DFT results

- OsCs$_{2}$O$_{2}$F$_{4}$ in C2/m, [001] axis strained by +2.4%, remaining dimensions unchanged: r2SCAN min. optical phonon freq. at Γ (imag. as negative) 53.20 cm⁻¹, mean clamped-ion dielectric constant 2.565, static refractive index n(0) averaged over directions 1.602